DFT results

HSE06 run on Cu2Te2S (space group C2/m), -3% (001) biaxial strain finished: computed VBM–CBM gap = 0.00 eV
r²SCAN run on Y3Ni2O6 (space group I4/mmm) finished: DOS within ~0.4 eV of EF = 0.167 states/eV per atom, Hill-averaged shear modulus GH = 58.84 GPa, isotropic Young's modulus in the Voigt–Reuss–Hill (VRH) scheme = 158.2 GPa, elastic tensor component C11 = 355.9 GPa, elastic tensor component C12 = 166.0 GPa, elastic tensor component C13 = 62.63 GPa